Formula  Space group  System  Method  Calculated band gap [eV]
InGaAlP$_{3}$  Imm2, #44  -  HSE06@PBE  2.2
NaLiCO3  C2/m  -  HSE06@PBE  6.0
diiron nitride  Pbcn, #60  -  DFT (PBE)  0.0
HfSn$_{3}$Se$_{2}$S$_{6}$  -  2D sheet  HSE06@PBE  1.4